At the DFT (PBEsol) level, Ta3Te in Pm-3n shows a density of states within about 0.2 eV of the Fermi level of 0.532 states/eV per atom, a shear modulus (Hill average) of 91.64 GPa, a Young's modulus (Hill average) of 237.8 GPa, an elastic constant C11 of 344.1 GPa, an elastic constant C12 of 121.3 GPa and an elastic constant C44 of 80.40 GPa.
According to HSE12s, tetragonal Bi1 Sc1 Se1 in No. 139 (remark: doubtful: the k-mesh, or the interpolation on it, may be too coarse) has a density of states within about 0.2 eV of the Fermi level of 0.050 states/eV per atom.
According to HSE12, tetragonal Co1 Cu2 In1 Se4 in No. 121 has a density of states within about 0.2 eV of the Fermi level of 0.216 states/eV per atom, a spin polarisation near the Fermi level of 99.70 % and a largest spin moment on one atom of 2.605 μB.
According to DFT (r2SCAN), tetragonal Ag2 Ga1 Zn1 in No. 119 has a density of states within about 0.2 eV of the Fermi level of 0.293 states/eV per atom, a mean Fermi velocity of 9.456 10⁵ m/s, a Drude plasma energy (mean over directions) of 7.181 eV, a Drude plasma energy (in the basal plane) of 7.859 eV, a Drude plasma energy (along c) of 5.584 eV and a resistivity times mean free path, ρλ (mean over directions) of 10.92 10⁻¹⁶ Ω m².
At the DFT (PBEsol) level, tetragonal Al1 C1 Si1 Y2 in No. 123 (in the Y2GaAlC lattice) shows a density of states within about 0.2 eV of the Fermi level of 0.484 states/eV per atom.
At the HSE12s+SOC level, rhombohedral Ba1 In1 Pt1 Zn1 in No. 160 shows a density of states within about 0.2 eV of the Fermi level of 0.457 states/eV per atom and a mean Fermi velocity of 5.228 10⁵ m/s.
At the WC level, Rb2In2PbSn in P4mm (+5.4% shear strain between [001] and [110]) (remark: doubtful) shows a density of states within about 0.2 eV of the Fermi level of 0.210 states/eV per atom.
According to DFT-LDA, tetragonal Ba3 Mg2 Zn1 in No. 123 has a density of states within about 0.2 eV of the Fermi level of 0.862 states/eV per atom.